Crystal & Space group & System & Functional & Remark & Lowest zone-center optical phonon frequency (negative if imaginary) [cm^-1] \\
\hline
Ti2CSi & Imm2, #44 & - & PET-MAD-S 1.6 (machine-learned potential) & - & 234.1 \\
GaSCl & P21/m, #11 & - & HSE06+D3 & - & 59.77 \\
alpha-diplatinum silicide & - & under +5.4% shear between [110] and [001] & optB88-vdW & - & 118.4 \\
LaYSeS & R3m, #160 & - & HSE06 & - & 121.5 \\
YAsS2 & Cm, #8 & - & PET-MAD-S 1.6+D3(BJ) (machine-learned potential) & - & 62.56 \\
CoPtSe4 & P2/m, #10 & +3% [010] uniaxial strain & rVV10 & - & 105.0 \\
BeZn3Te4 & P-43m & -1.5% biaxial strain in the (001) plane & r2SCAN & doubtful: two programs disagree under PBEsol & 59.03 \\
Ti6LiAs2 & P-62m & - & HSE06 & - & 152.9 \\